We ran GGA-PBEsol on Hᵢ⁰ in Ba₂PdSr₂ (P4/mmm) (calculated in a cell of 30 atoms) and found that its density of electronic states g(E) within roughly 0.4 eV on either side of the Fermi level is 0.798 states/eV per atom.

We ran SG4 on P_N in In₂NZr₆ (Fm3̄m) (1 out of 4) and found that its density of electronic states g(E) within roughly 0.4 eV on either side of the Fermi level is 0.974 states/eV per atom.

When AsBaMn₂P (I4mm) is calculated with optB88-vdW, the density of electronic states g(E) within roughly 0.2 eV on either side of the Fermi level is 0.638 states/eV per atom, the DOS spin polarization near EF is -29.34 % and the maximum site-projected spin moment is 1.561 Bohr magnetons.

When Mg₅Se₄Te(100) surface (I4̄m2) (4.3 Å thick) is calculated with r²SCAN, the valence band maximum below the vacuum level is 5.93 eV.

When inverse Heusler CoMn₂Sb is calculated with r²SCAN (remark: doubtful: the run may have ended in a false, metastable or unconverged electronic or spin state), the density of electronic states g(E) within roughly 0.2 eV on either side of the Fermi level is 1.244 states/eV per atom, the ⟨vF⟩ is 2.303 10⁵ m/s, the DOS spin polarization near EF is -53.06 % and the maximum site-projected spin moment is 3.097 Bohr magnetons.

We ran GGA-PBEsol on S substituting for O in GeCu2O4 (C2/c) (1 in 16) (remark: doubtful: it relaxed to a cell whose proportions differ from the given one's by over 8%) and found that its M_tot per cell is 0.064 Bohr magnetons and its maximum site-projected spin moment is 0.548 Bohr magnetons.

When MoRe₂Ti₅ (Pmm2) is calculated with r²SCAN, the average distance between Re and its 8 nearest neighbours is 2.677 Å.

We ran DFT-LDA on EuGe2-type barium disilicide and found that its density of electronic states g(E) within roughly 0.4 eV on either side of the Fermi level is 0.331 states/eV per atom.

We ran r²SCAN on CaCuGa₂Pt(100) surface (I4̄m2) (6.2 Å thick) and found that its workfunction is 3.77 eV.

We ran SG4 on V_N⁰ in N₂S₂SeY₄ (C2/m) (27-atom host supercell, chemical potentials taken from the elemental phases) (remark: doubtful: it includes the strain energy of another functional's geometry) and found that its energy of formation is 3.18 eV.

We ran HSE on a neutral Ge vacancy in Ta2Mn3Ge (R-3m) (24-atom cell, from the pure elements) (remark: doubtful: it includes the strain energy of another functional's geometry) and found that its energy of formation is 3.01 eV.

We ran vdW-DF2 on K_Pb⁰ in KPPb (P6₃mc) (calculated in a cell of 24 atoms) and found that its M_tot per cell is 1 Bohr magnetons and its maximum site-projected spin moment is 0.155 Bohr magnetons.

When Pt_Co in BCo₆Ti₂ (Fm3̄m) (1 out of 24) is calculated with MACE-MPA-0 (machine-learned potential), the substitution energy E_sub is -0.55 eV.

When the (10-10) surface of Pb2CdSe3 (P-3m1) (10.9 Å film) is calculated with vdW-DF-C09 (remark: doubtful: it includes the strain energy of another functional's geometry), the E_surf is 0.66 J m-2.

We ran HSE06+D3(BJ) on Hf2VTe6 (C2/m) and found that its density of electronic states g(E) within roughly 0.2 eV on either side of the Fermi level is 0.178 states/eV per atom, its DOS spin polarization near EF is 12.47 % and its maximum site-projected spin moment is 2.004 Bohr magnetons.

We ran MS2 on C₆Ge₂SiSn (Cm) and found that its density of electronic states g(E) within roughly 0.4 eV on either side of the Fermi level is 0.185 states/eV per atom.

When LiN₄NbSc₂ (Fmm2) is calculated with B3PW91, the calculated largest gap near EF is 2.014 eV and the calculated energy gap between occupied and unoccupied states is 2.014 eV.

When Cl substituting for S in In5Te2Se2S (R3m) (1 in 4) is calculated with r²SCAN (remark: doubtful), the substitution energy E_sub is -0.34 eV.

When Na substituting for Ca in CaIn3 (P63/mmc) (1 in 6) is calculated with r²SCAN, the a is 6.718 Å, the c-axis length is 5.277 Å, the ⟨d⟩ from the doped site to its 12 NNs is 3.302 Å and the lattice volume change on a per-atom basis is -0.499 %.

When B_C (site 2 of 5) in C₅Nb₉Ta (P3m1) (doped with 20% boron) is calculated with optB88-vdW, the density of electronic states g(E) within roughly 0.4 eV on either side of the Fermi level is 0.548 states/eV per atom.

We ran GGA-PBEsol on a neutral Sc-on-Rh antisite in ScRhCu4 (F-43m) (24-atom cell, from the pure elements) and found that its energy of formation is 0.08 eV.

We ran r2SCAN+SOC on LaMg₂Zn₂(100) surface (I4/mmm) (8.6 Å thick) and found that its workfunction is 3.32 eV.

When CuMoRh₂(100) surface (I4/mmm) (7.7 Å thick) is calculated with GGA-PBEsol, the workfunction is 4.90 eV.

We ran optPBE-vdW on a neutral Si vacancy (next to 4 Co, 1 Pd and 4 Pt) in Co2PtPdSi2 (P4mm) (24-atom cell) and found that its density of electronic states g(E) within roughly 0.4 eV on either side of the Fermi level is 0.887 states/eV per atom, its DOS spin polarization near EF is -26.95 %, its M_tot per cell is 4.968 Bohr magnetons and its maximum site-projected spin moment is 1.235 Bohr magnetons.